First-principles data

DFT-r2SCAN run on amorphous In-Ga oxide (In:Ga = 1:5), O atom (bonded to 1 In and 2 Ga; to 1 In and 3 Ga without the defect; 3.62 Å from the defect) at interstitial H (charge -1; as a hydroxyl; nearest metals Ga at 2.2 Å, In at 2.6 Å, Ga at 2.8 Å, Ga at 2.8 Å and Ga at 3.1 Å) (remark: not checked against measurements; a learned potential made the glass; metals trap two of the electrons, and in HSE06 such forms are almost never as stable as charge +1; includes a lasting rearrangement of the glass; without the cell's charged background, about 0.2 eV higher per unit of positive charge; with the core hole its sign may differ) finished: O 1s binding energy shift in the initial-state approximation, relative to the O mean in the pristine film = -0.64 eV, ΔEB(O 1s, initial state) with respect to the same site in the defect-free cell = 0.03 eV